Computed values

At the BLYP level, lanthanum copper fluoride (LaCuF$_{6}$) (R$\bar{3}$m, no. 166) shows a largest spin moment on one atom of 0.000 μB.

According to HSEsol, intermetallic FeIn$_{3}$ (P4$_{2}$/mnm, no. 136) (remark: doubtful: a missing or small moment may come from starting with too little spin, or none) has a volume of 19.9 Å³/atom.